Simulation summary

* tetragonal La<sub>8</sub>Zn (I4/mmm), (110) face, 22.6 Å thick: r2SCAN meta-GGA mean distance to the nearest neighbour 3.298 Å, distance between the film's outermost nuclei 20.01 Å, shortest distance between two atoms 3.078 Å
* YPd<sub>2</sub>Sb, (11-20)-oriented film, around 11 Å in thickness, indices relative to the ordered structure's axes, outermost Pd exchanged for Au: GGA-PBEsol mean distance to the nearest neighbour 2.774 Å, height between the outermost atoms 9.546 Å, distance from a replaced site to the nearest atom of the rest of the film 2.877 Å
* rhombohedral Cr<sub>2</sub>RhN (R3m), (11-20) face, 4.0 Å thick: r2SCAN meta-GGA mean distance to the nearest neighbour 1.998 Å, distance between the film's outermost nuclei 3.074 Å, shortest distance between two atoms 1.847 Å
* tetragonal Zr<sub>2</sub>RuZn (P4/mmm), (110) face, 6.9 Å thick: r2SCAN meta-GGA mean distance to the nearest neighbour 2.762 Å, distance between the film's outermost nuclei 4.671 Å, shortest distance between two atoms 2.668 Å
* tetragonal BaPt<sub>2</sub>Al<sub>2</sub> (P4/nmm), (100) face, 4.4 Å thick: r2SCAN meta-GGA mean distance to the nearest neighbour 2.596 Å, distance between the film's outermost nuclei 2.929 Å, shortest distance between two atoms 2.459 Å
* trigonal PdNi<sub>2</sub>InSb (P3m1), (11-20) face, 6.3 Å thick: r2SCAN meta-GGA mean distance to the nearest neighbour 2.539 Å, distance between the film's outermost nuclei 4.438 Å, shortest distance between two atoms 2.417 Å
* rhombohedral Sr<sub>2</sub>P (R-3m), (11-20) face, 8.8 Å thick: r2SCAN meta-GGA mean distance to the nearest neighbour 2.893 Å, distance between the film's outermost nuclei 6.466 Å, shortest distance between two atoms 2.835 Å
* YPdGe2 (P21/m), (110) surface, 8.6 Å film: r2SCAN meta-GGA mean distance to the nearest neighbour 2.560 Å, distance between the film's outermost nuclei 7.392 Å, shortest distance between two atoms 2.411 Å